Relaxed structures from a DFT study of N on As's site at the Ga core of the 30° Shockley partial in GaAs (F-43m)

They can include metastable forms and reference structures, such as a clean host or a free molecule. Learned potentials proposed many of the starting structures, and made any amorphous part.

The defect in the dipole's cell (As287Ga288N), relaxed in r2SCAN:
576
Lattice="21.4436 -19.6645 0.9696 20.3312 19.6645 -0.8532 0 0 16.0337" pbc="T T T"
As 12.495 9.41 -0.365
Ga 28.729 10.215 -0.286
As 17.2 6.134 -0.185
Ga 19.522 6.94 -0.152
Ga 26.466 6.931 -0.195
As 19.492 9.394 -0.166
As 26.432 9.382 -0.207
Ga 14.83 10.22 -0.237
Ga 21.809 10.205 -0.158
As 14.854 12.683 -0.212
Ga 24.117 13.474 -0.151
As 21.928 2.849 -0.072
Ga 17.269 3.683 -0.119
Ga 24.236 3.666 -0.095
As 24.159 6.118 -0.149
As 21.807 12.66 -0.124
Ga 17.188 13.491 -0.137
As 17.247 15.947 -0.052
As 24.136 15.929 -0.076
Ga 22.032 0.397 0.043
Ga 31.271 3.601 0.035
Ga 19.578 16.777 -0.022
As 12.972 -0.456 0.142
Ga 15.218 0.414 0.052
Ga 26.869 -2.856 0.234
Ga 12.99 -2.918 0.288
As 31.632 -3.578 0.377
Ga 10.732 -6.307 0.471
Ga 31.622 -6.062 0.489
As 10.759 -3.897 0.477
As 8.396 -7.014 0.596
Ga 6.1 -2.906 0.721
Ga 33.955 -2.744 0.851
As 6.137 -0.43 0.86
Ga 3.897 0.44 0.966
As 41.215 -0.423 1.098
As 34.1 -0.266 1.249
Ga 38.924 0.412 1.155
As 4.211 2.884 1.204
Ga 6.575 3.686 1.266
As 6.633 6.145 1.368
As 34.46 6.11 1.546
Ga 34.124 3.645 1.565
Ga 8.98 6.932 1.554
Ga 11.329 10.259 1.612
As 11.428 2.81 1.682
N 32.196 3.047 1.736
As 13.691 6.132 1.719
Ga 29.923 7.001 1.667
As 29.895 9.436 1.697
As 9.582 -0.623 1.765
Ga 13.746 3.675 1.796
As 27.636 6.127 1.792
Ga 16.02 6.948 1.804
As 16.002 9.405 1.781
As 22.966 9.386 1.843
Ga 18.329 10.214 1.836
Ga 25.276 10.198 1.805
As 25.266 12.65 1.835
As 30.144 -0.308 1.93
As 18.443 2.858 1.91
As 25.393 2.852 1.915
Ga 20.759 3.67 1.921
Ga 27.691 3.666 1.858
As 20.686 6.122 1.862
Ga 22.999 6.933 1.854
As 18.34 12.671 1.87
Ga 20.66 13.487 1.891
As 23.222 -0.424 2.045
Ga 25.522 0.399 2.006
As 20.707 15.943 1.974
Ga 23.023 16.772 1.957
As 16.282 -0.415 2.113
Ga 11.766 0.395 2.075
Ga 18.582 0.409 2.068
As 18.705 -16.79 2.212
Ga 21.022 -15.956 2.177
As 21.044 -3.693 2.189
Ga 16.413 -2.868 2.216
Ga 23.358 -2.875 2.189
As 21.099 -13.502 2.252
Ga 16.449 -12.728 2.316
Ga 23.421 -12.681 2.261
As 16.476 -10.261 2.337
As 23.452 -10.223 2.288
Ga 18.789 -9.43 2.291
Ga 25.779 -9.403 2.33
As 18.781 -6.97 2.274
As 25.782 -6.941 2.303
Ga 21.095 -6.148 2.256
As 14.12 -3.704 2.307
As 28.089 -3.635 2.279
Ga 30.418 -2.748 2.306
Ga 32.189 1.049 2.295
Ga 14.159 -6.159 2.353
Ga 28.111 -6.103 2.372
Ga 9.557 -3.012 2.409
As 30.449 -10.255 2.48
Ga 11.879 -9.44 2.47
As 11.864 -6.997 2.497
As 32.793 -6.928 2.527
Ga 7.238 -6.209 2.616
Ga 35.129 -6.124 2.74
As 7.253 -3.762 2.67
Ga 7.491 0.412 2.747
As 35.175 -3.657 2.818
Ga 37.537 -2.881 2.927
As 2.825 -0.426 2.975
Ga 0.539 0.419 3.034
As 37.764 -0.428 3.134
Ga 35.477 0.372 3.22
As 7.792 2.827 3.259
As 35.504 2.857 3.435
Ga 31.254 3.755 3.428
Ga 10.169 3.587 3.608
As 10.163 6.073 3.592
As 31.083 6.189 3.624
Ga 33.377 6.997 3.556
As 12.494 9.409 3.645
Ga 12.493 6.934 3.697
Ga 28.743 10.215 3.723
As 14.932 2.855 3.845
As 28.939 2.869 3.793
As 17.194 6.127 3.825
Ga 26.475 6.943 3.795
As 19.493 9.393 3.842
As 26.438 9.394 3.799
Ga 14.825 10.232 3.769
As 14.841 12.698 3.792
Ga 28.929 0.397 3.936
As 21.931 2.853 3.936
Ga 17.261 3.672 3.894
Ga 24.236 3.669 3.914
As 24.169 6.122 3.855
Ga 19.518 6.938 3.858
Ga 21.812 10.208 3.851
As 21.819 12.665 3.883
Ga 17.177 13.493 3.875
Ga 24.133 13.483 3.858
As 24.181 15.943 3.93
As 26.647 -0.415 4.044
Ga 22.069 0.402 4.041
As 17.226 15.948 3.964
Ga 19.554 16.777 3.99
As 19.773 -0.418 4.063
Ga 15.061 0.41 4.087
As 22.167 -16.784 4.172
Ga 17.497 -15.964 4.198
Ga 24.5 -15.954 4.184
As 17.582 -3.691 4.216
As 24.542 -3.688 4.214
Ga 19.884 -2.87 4.183
Ga 26.861 -2.857 4.245
As 12.735 -0.435 4.198
As 17.618 -13.511 4.301
As 24.578 -13.498 4.268
Ga 19.934 -12.689 4.261
Ga 26.911 -12.684 4.33
As 19.958 -10.232 4.291
As 26.949 -10.221 4.348
Ga 22.277 -9.412 4.287
As 15.33 -6.967 4.34
As 22.268 -6.957 4.268
Ga 17.633 -6.144 4.279
Ga 24.59 -6.141 4.291
Ga 12.943 -2.885 4.3
As 13.051 -10.237 4.441
Ga 15.35 -9.416 4.351
As 29.3 -6.927 4.402
As 31.664 -3.578 4.385
Ga 29.283 -9.402 4.455
Ga 10.674 -6.144 4.49
Ga 31.628 -6.062 4.491
As 10.639 -3.663 4.501
As 8.389 -7 4.607
Ga 6.17 -2.908 4.723
Ga 34.031 -2.839 4.844
As 6.412 -0.442 4.818
Ga 32.268 0.752 4.803
Ga 4.084 0.413 4.938
As 41.133 -0.422 5.124
As 34.339 -0.422 5.239
Ga 38.839 0.416 5.193
As 4.239 2.871 5.201
Ga 6.589 3.676 5.26
As 6.642 6.138 5.364
Ga 34.513 3.764 5.508
As 34.534 6.205 5.545
As 32.22 3.051 5.589
Ga 8.983 6.932 5.555
Ga 11.327 10.26 5.62
As 11.386 2.786 5.715
As 13.679 6.115 5.732
Ga 29.933 6.943 5.679
As 29.908 9.395 5.697
Ga 13.727 3.651 5.816
Ga 27.744 3.682 5.8
As 27.633 6.131 5.791
Ga 16.012 6.94 5.811
As 15.997 9.4 5.784
Ga 18.327 10.209 5.843
Ga 25.276 10.191 5.815
As 30.27 -0.322 5.9
As 18.448 2.858 5.917
As 25.43 2.858 5.904
Ga 20.762 3.67 5.929
As 20.69 6.122 5.869
Ga 23.004 6.932 5.859
As 22.966 9.384 5.851
As 25.261 12.641 5.851
As 18.341 12.666 5.873
Ga 20.663 13.485 5.894
Ga 18.6 0.408 6.04
Ga 25.506 0.405 6.039
As 20.713 15.942 5.97
Ga 23.03 16.778 5.95
As 16.307 -0.421 6.06
As 23.212 -0.418 6.07
As 18.657 -16.784 6.196
Ga 20.989 -15.958 6.174
As 21.049 -3.684 6.202
Ga 16.414 -2.874 6.209
Ga 23.362 -2.869 6.199
As 21.087 -13.503 6.258
Ga 16.499 -12.659 6.324
Ga 23.411 -12.679 6.269
As 16.506 -10.211 6.35
As 23.446 -10.222 6.295
Ga 18.813 -9.402 6.303
Ga 25.775 -9.404 6.34
As 18.792 -6.95 6.287
As 25.78 -6.944 6.31
Ga 14.163 -6.165 6.346
Ga 21.104 -6.137 6.267
As 14.122 -3.711 6.285
As 28.088 -3.646 6.281
Ga 30.415 -2.759 6.299
Ga 11.627 0.384 6.273
Ga 11.879 -9.449 6.444
As 11.867 -7.007 6.438
Ga 28.11 -6.111 6.379
As 30.449 -10.256 6.485
As 32.788 -6.928 6.538
Ga 7.233 -6.222 6.638
Ga 9.524 -3.011 6.627
As 7.227 -3.78 6.718
Ga 35.128 -6.14 6.768
As 35.169 -3.681 6.869
As 2.86 -0.418 6.912
Ga 7.347 0.431 6.949
Ga 37.52 -2.876 6.951
Ga 0.567 0.42 6.987
As 37.677 -0.416 7.191
As 9.515 -0.617 7.256
Ga 35.376 0.447 7.314
As 7.751 2.852 7.288
As 35.587 2.901 7.498
Ga 10.144 3.604 7.63
As 10.152 6.084 7.603
Ga 33.382 7 7.574
Ga 31.096 3.754 7.679
As 31.079 6.193 7.688
Ga 12.488 6.936 7.706
As 12.493 9.409 7.652
Ga 28.742 10.19 7.722
As 28.836 2.887 7.84
As 17.201 6.136 7.832
Ga 26.475 6.926 7.811
As 26.438 9.377 7.806
Ga 14.829 10.218 7.779
As 14.853 12.679 7.803
Ga 29.032 0.444 7.888
As 14.956 2.854 7.853
As 21.942 2.852 7.94
Ga 17.272 3.684 7.901
Ga 24.256 3.666 7.91
As 24.168 6.117 7.863
Ga 19.524 6.941 7.866
As 19.493 9.394 7.852
Ga 21.811 10.204 7.861
As 21.807 12.659 7.894
Ga 17.186 13.489 7.88
Ga 24.118 13.472 7.868
As 24.136 15.927 7.941
As 26.725 -0.405 8.024
As 17.247 15.944 7.963
Ga 19.577 16.777 7.993
As 19.735 -0.413 8.079
Ga 15.218 0.414 8.069
Ga 22.04 0.399 8.057
As 22.163 -16.783 8.161
Ga 17.564 -15.96 8.249
Ga 24.5 -15.958 8.176
As 17.567 -3.683 8.227
As 24.55 -3.682 8.221
Ga 19.873 -2.865 8.192
Ga 26.87 -2.854 8.246
As 12.972 -0.457 8.159
As 17.632 -13.501 8.313
As 24.578 -13.502 8.266
Ga 19.942 -12.682 8.276
Ga 26.914 -12.696 8.331
As 19.968 -10.226 8.301
Ga 22.284 -9.408 8.298
As 22.275 -6.952 8.277
Ga 17.624 -6.137 8.289
Ga 24.596 -6.137 8.298
Ga 12.99 -2.92 8.305
As 26.948 -10.231 8.354
Ga 15.341 -9.407 8.363
As 15.317 -6.956 8.354
As 29.294 -6.935 8.412
As 31.642 -3.58 8.398
As 13.034 -10.217 8.451
Ga 29.281 -9.409 8.462
Ga 10.734 -6.311 8.489
Ga 31.622 -6.062 8.503
As 10.76 -3.9 8.494
As 8.402 -7.034 8.609
Ga 6.1 -2.909 8.74
Ga 33.995 -2.802 8.871
As 6.135 -0.432 8.877
Ga 3.895 0.439 8.981
As 41.209 -0.424 9.11
Ga 38.916 0.411 9.166
As 4.2 2.884 9.218
As 34.148 -0.361 9.29
Ga 6.567 3.686 9.282
As 6.629 6.143 9.384
Ga 34.482 3.75 9.542
As 34.527 6.191 9.562
Ga 8.977 6.93 9.571
Ga 11.326 10.256 9.629
As 11.427 2.809 9.699
As 32.185 3.009 9.725
As 13.69 6.132 9.736
Ga 29.92 6.985 9.709
As 29.901 9.424 9.722
As 9.581 -0.625 9.783
Ga 13.745 3.675 9.814
As 27.634 6.128 9.813
Ga 16.02 6.949 9.821
As 16 9.406 9.799
Ga 25.284 10.191 9.823
As 18.455 2.86 9.928
As 25.405 2.852 9.931
Ga 20.777 3.669 9.939
Ga 27.702 3.674 9.874
As 20.693 6.121 9.879
Ga 23.009 6.928 9.872
As 22.972 9.382 9.86
Ga 18.328 10.214 9.853
As 25.269 12.643 9.852
As 18.338 12.67 9.888
Ga 20.659 13.486 9.908
As 30.053 -0.406 9.963
Ga 25.537 0.399 10.017
As 20.705 15.943 9.991
Ga 23.021 16.772 9.974
As 16.285 -0.413 10.129
As 23.232 -0.419 10.059
Ga 11.765 0.394 10.092
Ga 18.586 0.41 10.084
As 18.716 -16.79 10.228
Ga 21.027 -15.96 10.193
As 21.049 -3.684 10.204
Ga 16.415 -2.866 10.233
Ga 23.362 -2.87 10.204
As 21.098 -13.504 10.269
Ga 16.497 -12.669 10.334
Ga 23.418 -12.686 10.278
As 23.447 -10.229 10.305
Ga 18.811 -9.404 10.308
Ga 25.772 -9.415 10.347
As 18.792 -6.952 10.29
As 25.768 -6.957 10.32
Ga 21.104 -6.137 10.272
As 14.121 -3.703 10.325
As 28.056 -3.678 10.295
Ga 30.377 -2.818 10.328
As 16.503 -10.218 10.354
Ga 14.16 -6.158 10.371
Ga 28.093 -6.134 10.389
Ga 9.557 -3.015 10.425
Ga 32.17 0.668 10.414
As 30.446 -10.258 10.497
Ga 11.883 -9.444 10.491
As 11.866 -7.001 10.516
As 32.791 -6.932 10.544
Ga 7.245 -6.225 10.633
As 7.255 -3.774 10.686
Ga 35.133 -6.148 10.767
Ga 7.489 0.412 10.763
As 35.187 -3.692 10.851
Ga 37.542 -2.89 10.948
As 2.823 -0.426 10.99
Ga 0.536 0.42 11.048
As 37.783 -0.437 11.157
Ga 35.501 0.366 11.252
As 7.789 2.827 11.274
As 35.604 2.853 11.495
Ga 10.166 3.588 11.623
As 10.161 6.074 11.609
Ga 33.386 6.982 11.593
As 31.063 6.239 11.72
Ga 12.492 6.934 11.713
As 12.493 9.409 11.662
Ga 31.096 3.823 11.799
As 17.195 6.127 11.841
Ga 26.482 6.936 11.827
As 26.443 9.388 11.822
Ga 14.825 10.228 11.792
Ga 28.753 10.195 11.757
As 14.842 12.692 11.822
As 28.855 2.848 11.874
As 14.934 2.855 11.861
Ga 17.264 3.672 11.909
Ga 24.266 3.665 11.946
As 24.176 6.118 11.878
Ga 19.52 6.937 11.874
As 19.494 9.393 11.858
Ga 21.813 10.206 11.866
As 21.819 12.664 11.899
Ga 17.177 13.49 11.895
Ga 24.134 13.482 11.873
As 24.181 15.942 11.945
Ga 28.918 0.368 11.992
As 21.952 2.854 11.96
As 17.227 15.946 11.988
Ga 19.555 16.776 12.01
As 19.778 -0.415 12.079
As 26.632 -0.427 12.069
Ga 15.062 0.41 12.103
Ga 22.075 0.402 12.057
As 22.159 -16.783 12.198
Ga 24.494 -15.956 12.205
As 17.583 -3.689 12.234
As 24.532 -3.694 12.232
Ga 19.886 -2.868 12.2
As 12.736 -0.436 12.215
Ga 17.563 -15.966 12.256
As 17.633 -13.507 12.321
As 24.575 -13.501 12.286
Ga 19.942 -12.685 12.283
Ga 26.909 -12.687 12.348
As 19.963 -10.228 12.31
Ga 22.279 -9.413 12.306
As 22.266 -6.958 12.286
Ga 17.634 -6.142 12.297
Ga 24.586 -6.147 12.309
Ga 12.943 -2.886 12.318
Ga 26.849 -2.87 12.263
As 26.946 -10.225 12.366
Ga 15.351 -9.413 12.371
As 15.331 -6.965 12.359
As 29.297 -6.934 12.42
As 31.659 -3.584 12.406
As 13.053 -10.246 12.462
Ga 29.281 -9.407 12.473
Ga 10.674 -6.147 12.508
Ga 31.627 -6.065 12.51
As 10.639 -3.666 12.518
As 8.393 -7.014 12.63
Ga 6.17 -2.91 12.736
As 6.411 -0.443 12.833
Ga 34.039 -2.845 12.862
Ga 32.263 0.665 12.904
Ga 4.083 0.413 12.953
As 41.144 -0.423 13.143
Ga 38.856 0.418 13.214
As 4.239 2.871 13.219
As 34.382 -0.437 13.283
Ga 6.589 3.676 13.277
As 6.642 6.138 13.381
Ga 34.496 3.731 13.529
As 34.527 6.179 13.578
Ga 8.984 6.932 13.573
Ga 11.327 10.261 13.638
As 11.386 2.786 13.729
As 13.679 6.115 13.748
As 32.226 2.951 13.803
Ga 13.727 3.651 13.83
As 27.633 6.127 13.833
Ga 16.012 6.938 13.828
Ga 29.934 6.939 13.772
As 15.999 9.398 13.804
As 29.907 9.393 13.756
Ga 25.275 10.191 13.833
As 18.449 2.857 13.932
Ga 20.763 3.669 13.944
Ga 27.759 3.678 13.896
As 20.689 6.121 13.885
Ga 23.003 6.931 13.877
As 22.965 9.383 13.867
Ga 18.328 10.208 13.859
As 25.26 12.642 13.866
As 18.343 12.665 13.891
Ga 20.664 13.485 13.91
As 30.24 -0.355 13.962
As 25.44 2.856 13.965
As 20.715 15.942 13.988
Ga 23.031 16.778 13.966
As 16.307 -0.422 14.076
As 23.204 -0.421 14.091
Ga 18.6 0.407 14.056
Ga 25.496 0.401 14.063
Ga 20.995 -15.959 14.218
As 21.046 -3.687 14.221
Ga 16.414 -2.875 14.226
Ga 23.359 -2.872 14.219
As 18.667 -16.785 14.266
As 21.088 -13.504 14.282
Ga 16.49 -12.672 14.339
Ga 23.411 -12.681 14.289
As 23.444 -10.224 14.315
Ga 18.809 -9.408 14.32
As 18.789 -6.954 14.305
As 25.773 -6.951 14.329
Ga 21.101 -6.14 14.285
As 14.122 -3.713 14.303
As 28.072 -3.662 14.298
Ga 30.394 -2.783 14.319
Ga 11.627 0.385 14.288
As 16.501 -10.222 14.368
Ga 25.772 -9.409 14.358
Ga 14.163 -6.167 14.365
Ga 28.102 -6.122 14.395
As 30.449 -10.256 14.504
Ga 11.878 -9.453 14.465
As 11.867 -7.01 14.457
As 32.788 -6.927 14.558
Ga 9.524 -3.01 14.642
Ga 7.231 -6.219 14.651
As 7.226 -3.778 14.732
Ga 35.125 -6.13 14.795
As 35.16 -3.666 14.902
As 2.864 -0.418 14.93
Ga 37.516 -2.873 14.971
Ga 0.573 0.42 15.007
Ga 7.347 0.431 14.964
As 37.703 -0.415 15.212
As 9.516 -0.616 15.272
Ga 35.414 0.452 15.339
As 7.754 2.852 15.304
As 35.494 2.902 15.576
Ga 10.146 3.605 15.646
As 10.154 6.084 15.62
Ga 33.361 6.991 15.602
Ga 12.489 6.936 15.722
As 31.103 6.087 15.756
Ga 29.001 0.428 15.936
As 14.953 2.853 15.868
As 28.921 2.874 15.931
As 26.704 -0.413 16.049
As 19.729 -0.417 16.097
As 22.177 -16.784 16.191
Ga 24.509 -15.957 16.199
As 17.564 -3.688 16.245
As 24.548 -3.685 16.241
Ga 19.869 -2.869 16.21
Ga 17.499 -15.962 16.303
As 17.619 -13.509 16.333
As 24.581 -13.501 16.285
Ga 19.934 -12.688 16.296
Ga 26.917 -12.694 16.35
As 19.961 -10.232 16.32
Ga 22.279 -9.412 16.317
As 22.272 -6.956 16.295
Ga 17.619 -6.143 16.308
Ga 24.593 -6.139 16.317
As 26.95 -10.229 16.372
Ga 15.335 -9.419 16.381
As 15.313 -6.965 16.372
As 29.294 -6.931 16.429
As 13.028 -10.226 16.47
Ga 29.282 -9.407 16.482
